{"formula": "Al₃MnTh₃Ge₂", "sg": "P6̄2m", "xc": "PBE", "crystallographic density Dx [g/cm^3]": 8.45, "E_compound − E_competing phases [meV/atom]": 9, "cohesive energy (E_coh) [eV per atom]": 5.04, "DOS at the Fermi level [per eV per atom]": 0.47}
{"formula": "MnO2", "sg": "Fd-3m", "xc": "r2SCAN", "crystallographic density Dx [g/cm^3]": 4.49, "cohesive energy (E_coh) [eV per atom]": 4.89, "lab value": "MnO2 (pyrolusite, P42/mnm): density 5.06 g/cm³ (single crystal); MnO2 (tetragonal, P42/mnm): cohesive energy 4.4716 eV per atom (0 K)"}
{"formula": "Cs2Zn3S4", "sg": "C222", "xc": "PBE", "crystallographic density Dx [g/cm^3]": 4.13, "E_compound − E_competing phases [meV/atom]": 38, "cohesive energy (E_coh) [eV per atom]": 2.83, "lab value": "Cs2Zn3S4 (Cs2Mn3S4 type, Ibam): density 4.22 g/cm³ (directly measured density)"}
{"formula": "BiSbBr₂", "sg": "C2/m", "xc": "vdW-DF-cx", "crystallographic density Dx [g/cm^3]": 6.15, "E_compound − E_competing phases [meV/atom]": 40}
{"formula": "PtCo₂Nb", "sg": "I4/mmm", "xc": "r2SCAN", "crystallographic density Dx [g/cm^3]": 12.14, "E_compound − E_competing phases [meV/atom]": 119, "cohesive energy (E_coh) [eV per atom]": 5.63, "DOS at the Fermi level [per eV per atom]": 0.53}
{"formula": "MnCoK₂S₄", "sg": "I4̄", "xc": "r2SCAN", "crystallographic density Dx [g/cm^3]": 2.75, "cohesive energy (E_coh) [eV per atom]": 3.64, "DOS at the Fermi level [per eV per atom]": 0.209}
{"formula": "Hg₂Y", "sg": "P6/mmm", "xc": "PBE", "crystallographic density Dx [g/cm^3]": 11.10, "E_compound − E_competing phases [meV/atom]": -1, "cohesive energy (E_coh) [eV per atom]": 1.94, "DOS at the Fermi level [per eV per atom]": 0.65}
{"formula": "GaCu₂Li", "sg": "P6₃/mmc", "xc": "r2SCAN", "crystallographic density Dx [g/cm^3]": 6.44, "E_compound − E_competing phases [meV/atom]": 46, "cohesive energy (E_coh) [eV per atom]": 3.20, "DOS at the Fermi level [per eV per atom]": 0.30}
{"formula": "Bi₂TeSe₂", "sg": "R3m", "xc": "r²SCAN+rVV10", "crystallographic density Dx [g/cm^3]": 7.55, "E_compound − E_competing phases [meV/atom]": 1, "cohesive energy (E_coh) [eV per atom]": 2.99, "lab value": "Bi2TeSe2 (skippenite, R-3m): density 7.94 g/cm³ (calculated from X-ray cell)"}
{"formula": "TiTaSb", "sg": "I4/mmm", "xc": "PBE", "crystallographic density Dx [g/cm^3]": 9.86, "cohesive energy (E_coh) [eV per atom]": 5.69, "DOS at the Fermi level [per eV per atom]": 0.59}
{"formula": "TaK₃Te₄", "sg": "R3c", "xc": "PBE", "crystallographic density Dx [g/cm^3]": 4.11, "E_compound − E_competing phases [meV/atom]": -51, "cohesive energy (E_coh) [eV per atom]": 3.34}
{"formula": "TaCsSe₃", "sg": "P6₃/mmc", "xc": "HSE06", "crystallographic density Dx [g/cm^3]": 5.77, "E_compound − E_competing phases [meV/atom]": 30}
{"formula": "K3YF6", "sg": "P21/c", "xc": "r²SCAN+rVV10", "crystallographic density Dx [g/cm^3]": 2.94, "E_compound − E_competing phases [meV/atom]": 34, "cohesive energy (E_coh) [eV per atom]": 4.85}
{"formula": "TiNbRu2", "sg": "P4/mmm", "xc": "PBE", "crystallographic density Dx [g/cm^3]": 9.28, "cohesive energy (E_coh) [eV per atom]": 6.91, "DOS at the Fermi level [per eV per atom]": 1.00}
{"formula": "LiFe(TeO3)2", "sg": "P3", "xc": "r²SCAN+U", "crystallographic density Dx [g/cm^3]": 4.88}
{"formula": "Ir₄FeMn", "sg": "P4/mmm", "xc": "PBE", "crystallographic density Dx [g/cm^3]": 17.81, "E_compound − E_competing phases [meV/atom]": 27, "cohesive energy (E_coh) [eV per atom]": 6.49, "DOS at the Fermi level [per eV per atom]": 0.87}
{"formula": "Li₈SiAs", "sg": "R3̄m", "xc": "PBE", "crystallographic density Dx [g/cm^3]": 1.74, "E_compound − E_competing phases [meV/atom]": 53, "cohesive energy (E_coh) [eV per atom]": 2.39, "DOS at the Fermi level [per eV per atom]": 0.26}
{"formula": "Ag₂KPS₄", "sg": "I4̄2m", "xc": "PBE", "crystallographic density Dx [g/cm^3]": 3.66, "E_compound − E_competing phases [meV/atom]": -23, "cohesive energy (E_coh) [eV per atom]": 3.19}
{"formula": "AgTlS", "sg": "Pnma", "xc": "r2SCAN", "crystallographic density Dx [g/cm^3]": 7.84, "cohesive energy (E_coh) [eV per atom]": 2.92}
{"formula": "LiGaGe-type ZnLiSb", "xc": "r2SCAN", "crystallographic density Dx [g/cm^3]": 5.31, "E_compound − E_competing phases [meV/atom]": -45, "cohesive energy (E_coh) [eV per atom]": 2.32, "lab value": "density 5.222 g/cm³ (GaGeLi type)"}
{"formula": "CrCsF₃", "sg": "C2/c", "xc": "r²SCAN+U", "crystallographic density Dx [g/cm^3]": 4.10}
{"formula": "NiCo₃", "sg": "P6₃/mmc", "xc": "PBEsol", "crystallographic density Dx [g/cm^3]": 9.43, "DOS at the Fermi level [per eV per atom]": 0.62}
{"formula": "InRu₂U", "sg": "Pa3̄", "xc": "PBE", "crystallographic density Dx [g/cm^3]": 11.66, "E_compound − E_competing phases [meV/atom]": 47, "cohesive energy (E_coh) [eV per atom]": 5.70, "DOS at the Fermi level [per eV per atom]": 1.13}
{"formula": "FeMnLaGe₂", "sg": "Cmme", "xc": "r2SCAN", "crystallographic density Dx [g/cm^3]": 6.90, "E_compound − E_competing phases [meV/atom]": 32, "cohesive energy (E_coh) [eV per atom]": 4.45, "DOS at the Fermi level [per eV per atom]": 0.63}